According to PBEsol, ZnSnSSe in Cm has a mean distance from the Zn site to its first shell of neighbours of 2.565 Å.